Computed values

| formula | case | functional | remark | O 1s core-level binding energy shift relative to the O average in the defect-free film [eV] |
|---|---|---|---|---|
| amorphous indium gallium oxide with an atomic In:Ga ratio of 3:1 | O atom (neighbours In at 2.11 Å (which has 5 O), In at 2.23 Å (5 O), In at 2.25 Å (6 O), In at 2.30 Å (6 O); 3.38 Å from the defect) at an O vacancy holding one H (charge +1; as H on metal; the missing O was bonded to 4 In; nearest metals In at 2.2 Å, In at 2.3 Å, In at 2.3 Å, In at 2.4 Å and In at 3.6 Å) | r2SCAN ΔSCF | not checked against measurements; a learned potential made the glass; without the cell's charged background, about 0.2 eV higher per unit of positive charge | 0.19 |